First-principles data

Q: What does SevenNet-l3i5 (machine-learned potential) give for AlCu2Ta (#123)?
A: The elastic stiffness constant C44 is 64.24 GPa, the Hill-averaged Poisson ratio is 0.355, the longitudinal sound velocity vl (polycrystalline) is 4.752 km/s, the polycrystalline shear wave velocity is 2.256 km/s and the θD^el is 312.2 K.

Q: What does HSE06 give for Bi2O2Te (bismuth oxytelluride) (#139)?
A: The lowest ω_opt(Γ) (< 0 if imaginary) is 25.34 cm^-1.